| Compound | Space group | Case | Theory | Remark | Result |
|---|---|---|---|---|---|
| Co at the Cu(111)/bcc Ta(110) coincidence interface | - | substituting on the most open Cu site, one solute atom per 0.78 nm², matched at 14:10 surface cells, rotated by 10.2°, Ta strained by 3.1% and -2.7% | r²SCAN | not checked against measurements; an idealized interface, with no sites tried inside the Ta | energy change on moving the solute from a substitutional site in bulk Cu to the segregation site -0.23 eV |
| gas-phase dissociative electron attachment e⁻ + Ge(OH)(OiPr) → Ge(OiPr) + OH⁻ | - | - | CCSD(T)//ωB97X-D3(BJ) | not checked against measurements | thermochemical threshold Eth(0 K) 2.78 eV |
| the gas-phase dissociative electron attachment e⁻ + GaH3(py) → GaH2(py)⁻ + H | - | py: pyridine | PBE0-D3(BJ)//ωB97X-D3(BJ) | not checked against measurements; a ground state's spin is unsure | thermochemical threshold Eth(0 K) 2.57 eV |
| CH₃NH_ads → CH₃N_ads + H_ads on silicon-terminated Mo₃Si(110) | - | - | RPBE//rev-vdW-DF2 | not checked against measurements | ΔE_rxn (species adsorbed separately) 0.48 eV |
| gaseous Ru(acac)(CO)2 | - | name: (acetylacetonato)dicarbonylruthenium | binary-encounter-Bethe (BEB) theory on Hartree-Fock orbitals with an ωB97M-V threshold | not checked against measurements; Hartree-Fock's electronic state may differ from DFT's | total ionisation cross section σ_ion for 70 eV electrons 23.1 Å²; total ionisation cross section σ_ion for 100 eV electrons 23.4 Å²; total ionisation cross section σ_ion for 200 eV electrons 19.6 Å²; total ionisation cross section σ_ion for 500 eV electrons 12.0 Å²; total ionisation cross section σ_ion for 1000 eV electrons 7.43 Å² |
| gaseous AlF2I⁺ | - | doublet, cation of: difluoroiodoaluminium | ωB97X-D3(BJ) | - | Al–F distance (center to ligand) 1.612 Å; Al–I distance 2.578 Å; F–Al–F angle 143 degrees; F–Al–I valence angle 109 degrees |
| amorphous TiO2 | - | one H2 molecule, at one cell's bottleneck, in a ring of 5 Ti and 5 O atoms, centred 1.67 Å from the nearest atom of the undisturbed glass, closest contact H to O 2.03 Å | transition-state theory on r2SCAN+rVV10 | not checked against measurements; a learned potential made the glass; for the intact gas, which may also react with the glass; uncertain by an order of magnitude or more; a real film may be far more permeable | log10 of that cell's dilute-gas permeability in mol/(m s Pa) at 25 °C -36.3; log10 of that cell's dilute-gas permeability in mol/(m s Pa) at 200 °C -27.9; log10 of that cell's dilute-gas permeability in mol/(m s Pa) at 400 °C -23.6 |
| unsaturated bond on a Ga atom bonded to three N atoms, close to the interface of SiO₂ on the polar faces of Al₀.₂₅Ga₀.₇₅N | - | 0.6 Å into the Al0.25Ga0.75N from interface 1, the metal face, (0001), of Al0.25Ga0.75N against SiO2, total charge 0, reaction: Ga• + HCl → Ga-Cl + H | r2SCAN+rVV10 | one path at one site in one model; the released atom ends up bonded, not free; an end point may not be fully relaxed; may include a change elsewhere in the stack; more than one step, with one saddle converged; not checked against measurements | activation energy for the reverse reaction, Ea,r 0.88 eV |
| gas-phase dissociative ionization e⁻ + TiF4(SMe2) → TiF4 + Me2S⁺ + 2 e⁻ | - | - | PBE0-D3(BJ)//ωB97X-D3(BJ) | not checked against measurements | thermochemical threshold Eth(0 K) 8.98 eV |
| reduced-density amorphous InGaZnO₄ (ρ = 4.75 g cm⁻³) | - | In atom (neighbours O at 2.05, 2.05, 2.11, 2.17 and 2.38 Å; nearest metal In at 3.16 Å; 3.01 Å from the defect) at an O vacancy (charge +1; the missing O was bonded to 3 In; nearest metals In at 2.2 Å, In at 2.3 Å, In at 3.0 Å, Zn at 3.2 Å and In at 3.7 Å) | r²SCAN | a learned potential made the glass; this form is never the stable one in HSE06 | l = 0 component of the spin population in the atom's PAW augmentation sphere 0.008 electrons; p-projected spin density integrated over the atomic PAW sphere 0.000 electrons; local d spin magnetization in the PAW sphere 0.000 electrons |
| Be/O co-substituted wurtzite Al₀.₆₇Sc₀.₃₃N (8.33% of cation sites Be, 8.33% of anion sites O) | - | fully relaxed, single Al₂₈Sc₁₆Be₄N₄₄O₄ SQS, single domain | LDA | the same calculation in r2SCAN+rVV10 missed its lab check; uncertain, as one strain is very soft | piezoelectric coefficient d31 -9.7 pm/V; piezoelectric coefficient d15 3.1 pm/V |
| monoclinic Hf₀.₅Zr₀.₅O₂, space group P21/c, doped with samarium (12.5% of cation sites) and containing 3.12% compensating oxygen vacancies | - | cell and ions relaxed to zero stress, single Hf₁₄Zr₁₄Sm₄O₆₂ SQS cell | HSE06 on r2SCAN+rVV10 geometries | not checked against measurements; 4f levels left out | calculated energy gap (counting any defect levels) 5.20 eV |
| silicon nitride wet-etch step in which aqueous H₃O⁺ breaks the Si-N bond of the model cluster Si(OH)₃-NH₂ by acid hydrolysis | - | microsolvated by 3 extra waters, 1 mol/L etchant, associative route, not the most favorable path found | ωB97M-V/C-PCM//B3LYP-D4 | this method missed its lab check; ωB97M-V's Si-N barriers are far below those from measured etch rates | maximum Gibbs energy rise from the reactants or any minimum to a later transition state at 25 °C 31.2 kJ mol⁻¹ |
| IrSi (iridium monosilicide) | Pnma | randomly distributed substitutional Si on Ir sites, c = 6.0/100 per lattice site, or 12% relative to Ir sites only, static ions, directional average | r2SCAN + Kubo-Greenwood on PBEsol geometries | not checked against measurements; part may come from the host's own distortion; a cell changed shape, which a film might not allow | residual (zero-temperature) resistivity 265 μΩ·cm; specific residual resistivity of the defects ρ0/c 44 μΩ cm per % of sites |
| electron-impact ion-pair formation from gas-phase Ti(SiH₃)Cl₃ producing TiCl₃⁻ and SiH₃⁺ | - | - | PBE0-D3(BJ)//ωB97X-D3(BJ) | not checked against measurements | thermochemical threshold Eth(0 K) 7.80 eV |
| freestanding (112)-oriented tetragonal ZrO₂ (P42/nmc) thin film with a thickness of 8 cation layers | - | hkl in the 3.6 × 3.6 × 5.2 Å cell setting, 5 H₂O/37 Å² adsorbed on each face | one-shot HSE06 on r2SCAN+rVV10 orbitals and geometries | the same calculation in r2SCAN+rVV10 missed its lab check; it may have no barrier to the lower form; only metastable | surface formation energy (mean of both faces, relative to the crystal and free H2O at 0 K) -0.52 J m⁻²; mean H₂O uptake energy per molecule, relative to the adsorbate-free film (negative if downhill) -0.980 eV |